| Formula | Case | Theory | Remark | Result |
|---|---|---|---|---|
| Ba-doped tetragonal (P42/nmc) HfO2 with Ba on 3.12% of cation sites and compensating vacancies on 1.56% of O sites | clamped to the polar phase's (111) plane at 0% biaxial strain, in its own lowest orientation, one quasi-random Hf31BaO63 cell | r²SCAN+rVV10 | the tetragonal cell is distorted, and is tetragonal only on average | mean Born effective charge of Ba 2.78 e; mean Born effective charge of Hf 5.24 e; mean Born effective charge of O -2.62 e |
| Hf0.5Zr0.5O2 (polar orthorhombic Pca2₁) doped with Ba on 3.12% of the cation sublattice and charge-balanced by vacancies on 1.56% of O sites | (111) film at 0% biaxial strain, one quasi-random Zr16Hf15BaO63 cell | r²SCAN+rVV10 | - | mean Born effective charge of Ba 2.86 e; mean Born effective charge of Hf 5.24 e; mean Born effective charge of Zr 5.30 e; mean Born effective charge of O -2.64 e |
| Ba-doped tetragonal (P42/nmc) ZrO2 with Ba on 6.25% of cation sites and compensating vacancies on 3.12% of O sites | clamped to the polar phase's (111) plane at -2% biaxial strain, in its own lowest orientation, one quasi-random Zr30Ba2O62 cell | r²SCAN+rVV10 | the tetragonal cell is distorted, and is tetragonal only on average | mean Born effective charge of Ba 2.78 e; mean Born effective charge of Zr 5.40 e; mean Born effective charge of O -2.70 e |